R-3m PdCoO<sub>2</sub>(0001) deposited on Pm-3m KZnF<sub>3</sub>(100), fit 3 by r²SCAN+rVV10 (remark: this method failed a lab check: work of separation) -> work of interfacial separation 1.50 J/m^2
CoSi2 on Si(001), with segregated Ge by r2SCAN meta-GGA -> energy per unit interface area 1.25 J/m^2
I4<sub>1</sub>/amd Sn(100) deposited on Pm-3m MgAg(110) by r²SCAN+rVV10 -> work of interfacial separation 1.32 J/m^2, shortest film–substrate distance 2.81 Å, ΔΦ (Sn relative to MgAg) 0.0320 eV
Mo(111)/1L PtS<sub>2</sub> by r²SCAN+rVV10 with HSE06 band edges (remark: the sheet didn't stay whole; this method failed a lab check: a barrier's change between two contacts, against spectra) -> n-SBH 1.50 eV, p-SBH 1.16 eV